Q: What does r2SCAN give for an O atom (bonded to 1 In, 1 Ga and 1 Zn; 3.41 Å from the defect) at interstitial H (charge -1; as a hydroxyl; nearest metals Zn at 2.4 Å, Ga at 2.4 Å, Zn at 2.7 Å, In at 3.1 Å and In at 3.3 Å) in amorphous InGaZnO$_{4}$ (a-InGaZnO$_{4}$) (remark: not checked against measurements; a learned potential made the glass; metals trap two of the electrons, and in HSE06 such forms are almost never as stable as charge +1; includes a lasting rearrangement of the glass; without the cell's charged background, about 0.2 eV higher per unit of positive charge; with the core hole its sign may differ)?
A: The O 1s binding energy shift in the initial-state approximation, relative to the O mean in the pristine film is -0.22 eV and the initial-state O 1s core-level binding energy shift relative to the same atom in the defect-free structure is 0.15 eV.